DFT results

Task: estimate the PBEsol+D3 result for a neutral Mg interstitial in MgCdZn2O4 in Pm (32-atom cell, from the pure elements) (remark: doubtful: it includes the strain energy of another functional's geometry).
Answer: formation energy -1.6 eV

Q: What does GGA-PBE give for a neutral nitrogen vacancy (V_N) (site 4 of 8) in GeSi5N8 in Pm, #6 (28-atom cell, from the pure elements) (remark: doubtful: it includes the strain energy of another functional's geometry)?
A: The formation energy is 2.9 eV.